Simulation summary

Q: What does r2SCAN ΔSCF on r2SCAN+rVV10 geometries give for a surface Ga atom (bonded to 5 O; 4.4 Å below the adsorbate-free surface's top heavy atom) beside reacted H2S (split into SH (on Zn) and H (on O)) on amorphous InGaZnO4 with a surface OH density of 6.9 nm⁻² (adsorption density 0.86 nm⁻²) (remark: its lab check passed, but had no case like this; one small patch, and a learned potential made the glass; the surface is metastable, as it has a lower form; its calibration, in a metal, may not carry over; other products may be lower)?
A: The Ga 2p3/2 binding energy (referenced to the vacuum level of the adsorbate-free surface, calibrated to one measured line) is 1121.84 eV.

Q: What does PBEsol on r2SCAN+rVV10 geometries give for substitutional nitrogen at the O site in the 180° polarization domain wall lying on (010) in Pca2_1 HfO2 (tetragonal mode preserved across the wall, polar layers in registry, charge state -1, defect at (0.25, 0.75, 0.25) in the nonpolar parent cell, 3-fold coordinated O site, one defect per 53 Å² of wall, wall motion with O remaining inside its cation tetrahedron) (remark: not checked against measurements; uncorrected for its images' field, which can attract the wall)?
A: The Ea for domain-wall motion past the defect (overall, easy direction) is 0.415 eV and the overall barrier to wall passage through the defect, higher-barrier direction is 0.416 eV.